DFT results

## Si/amorphous Ti0.50Si0.50 interface (sample 7) with Ga in place of Si at site 2 of layer 2 (neighboring atoms: 1 Ti and 4 Si)
a tunnelling model on HSE06 + SOC results
base-10 logarithm of the contact resistivity in Ω·cm²: -8.72

## In-on-Si defect in atomic layer 3 (site 2, next to 4 Si atoms) of the Si/amorphous Ti0.50Si0.50 junction, sample 11
a tunnelling model on r2SCAN (VASP, relaxed, spin orbit: False) results
base-10 logarithm of the contact resistivity in Ω·cm²: -9.11

## As for Si in the film (site 7, with 7 Ti, 2 Ge and 1 Si as neighbours) at a contact of amorphous Ti0.50(Si,Ge)0.50 on Si0.5Ge0.5, wide sample 3
a tunnelling model on r2SCAN (VASP, relaxed) results
base-10 logarithm of the contact resistivity in Ω·cm²: -9.00

## B-on-Si defect in atomic layer 3 (site 1, next to 4 Si atoms) of the Si/amorphous Ti0.50Si0.50 junction, sample 20
a tunnelling model on r2SCAN (our DFT code, unrelaxed) results
base-10 logarithm of the contact resistivity in Ω·cm²: -9.38

## substitutional Ga on Si site 1 (1 Ge and 3 Si neighbors) in layer 1 of the a-Ti0.33(Si,Ge)0.67/Si0.5Ge0.5 interface (sample 3)
a tunnelling model on HSE06 + SOC results
base-10 logarithm of the contact resistivity in Ω·cm²: -9.11

## As_Si at the a-Ti0.50Si0.50/Si contact (plane 5, site 3, 4 Si neighbours, wide sample 2)
a tunnelling model on r2SCAN (VASP, relaxed, k points: 4) results
base-10 logarithm of the contact resistivity in Ω·cm²: -9.49